Simulation summary

Crystal; Case; Method; Remark; Result
amorphous SiO2 with a surface OH density of 4.1 nm⁻²; reaction O-H* + SiMe2Cl2 → O-SiMe2Cl* + HCl (first ligand exchange), simulation cell of area 1.45 nm²; r2SCAN+rVV10; one patch of a glass that a learned potential made; "zero-point correction to the activation barrier (from the adsorbed state) -0.01 eV; zero-point correction to the transition-state energy (relative to the separated reactants) 0.00 eV; zero-point correction to the adsorption energy before reaction 0.01 eV; zero-point correction to the reaction energy (from the separated reactants to the separated products) -0.13 eV"
β-Si3N4(0001) with 6.0 NH2 and 6.0 NH per nm²; "reaction Ta-N-H* + Ti(NMe2)4 → Ta-N-Ti(NMe2)3* + HNMe2 (next cycle's ligand exchange; following N-H* + TaCl5 → N-TaCl4* + HCl and then N-TaCl4* + NH3 → N-TaCl3(NH2)* + HCl and then N-TaCl3(NH2)* + NH3 → N-TaCl2(NH2)2* + HCl and then N-TaCl2(NH2)2* + NH3 → N-TaCl(NH2)3* + HCl and then N-TaCl(NH2)3* + NH3 → N-Ta(NH2)4* + HCl; the grafted Ta is bonded to one NH of the surface), 1.50 nm² cell"; r2SCAN+rVV10; other bonds change too; "zero-point correction to the activation barrier (from the start of the path) -0.10 eV; zero-point correction to the transition-state energy (relative to the separated reactants) -0.10 eV; zero-point correction to the reaction energy (from the separated reactants to the separated products) -0.01 eV"
bare Si(001)-(2×1) surface with rebonded SB steps; "reaction C2H2(g) → C2H2* (addition to dangling bonds; one C atom bonds to each site) at two neighbouring rebonded atoms at a step's foot (bare Si and bare Si), surface supercell of 4.73 nm²"; r2SCAN+rVV10; "a structure isn't fully relaxed; the saddle may be that of another motion; the steps were kept buckled, though a level form with spins is lower in some methods; the surface has already gained unpaired spins"; zero-point correction to the activation barrier (from the adsorbed state) -0.12 eV
Ge(100)-2×1 with the dangling bond of every dimer atom saturated by one Br; etch step (*Ge)2(*GeBr)GeBr + H2O(g) → (*Ge)2(*GeBr)Ge(OH) + HBr(g) (H2O replacing Br), in-plane cell area of 1.28 nm²; r2SCAN+rVV10; -; "zero-point correction to the activation barrier (from the adsorbed state) -0.13 eV; zero-point correction to the transition-state energy (relative to the separated reactants) -0.06 eV; zero-point correction to the adsorption energy before reaction 0.07 eV; zero-point correction to the reaction energy (from the separated reactants to the separated products) -0.07 eV"